Simulation summary

TPSS run on Mg3ZnO2S2 (C2) (remark: doubtful: it includes the strain energy of another functional's geometry) finished: excess enthalpy over a mechanical mixture of I4̄2d Zn₂OS and I4̄2d Mg₂OS = -3.058 meV/atom